First-principles data

* Co2Ni3Pd (P3m1, #156), under -3% of biaxial strain in the (0001) plane: DFT (LDA) D(E) averaged from about 0.4 eV below to about 0.4 eV above E_F 1.226 states/eV per atom, spin polarization ratio near the Fermi energy -58.20 %, largest on-site spin moment 1.686 Bohr magnetons
* CrFeN2 (P3m1), S substituting for N (next to 1 Cr and 3 Fe), 12.5% S: DFT (PBE) D(E) averaged from about 0.4 eV below to about 0.4 eV above E_F 0.726 states/eV per atom, spin polarization ratio near the Fermi energy 12.53 %, total spin magnetic moment of the cell 5.609 Bohr magnetons, largest on-site spin moment 1.545 Bohr magnetons
* Heusler Co2MnSi (Fm-3m, #225), tin-for-silicon substitution (Sn_Si), 1 in 8: DFT (PBEsol) D(E) averaged from about 0.4 eV below to about 0.4 eV above E_F 0.398 states/eV per atom, total spin magnetic moment of the cell 40 Bohr magnetons, largest on-site spin moment 2.903 Bohr magnetons
* AsSiTa (P4/nmm, #129), neutral hydrogen in an interstitial position (H_i), 24-atom cell: rev-vdW-DF2 D(E) averaged from about 0.4 eV below to about 0.4 eV above E_F 0.256 states/eV per atom